Simulation summary

Within PBEsol, MgCdHg2Te4 (space group Pc) (2 + 2 superlattice) is found to have a ΔE_f of -0.3 eV atom⁻¹.

Within r2SCAN, AlCoPtTi (space group Pmmm, #47) is found to have a ΔE_f of -0.7 eV atom⁻¹.

NiPd2PtSi4 (space group Pm, #6) (1 + 1 superlattice) was studied in PBE, where its ΔE_f equals -0.6 eV atom⁻¹.

H-phase AlNTi2 was studied in PBEsol, where its ΔE_f equals -1.3 eV atom⁻¹.

Within SevenNet-0 (machine-learned potential), MnFeCo4Ni2 (space group P3m1) (1 + 1 superlattice) is found to have a ΔE_f of 0.0 eV atom⁻¹.

Within PBE, AlGaNP (space group Pm, #6) (3 + 3 superlattice) is found to have a ΔE_f of -0.4 eV atom⁻¹.

YTlOSe (space group Pmm2) was studied in MACE-MPA-0 (machine-learned potential), where its ΔE_f equals -1.7 eV atom⁻¹.

Within MS2, MgZnTe2 (space group P3m1) (remark: doubtful: it includes the strain energy of another functional's geometry) is found to have a ΔE_f of -0.6 eV atom⁻¹.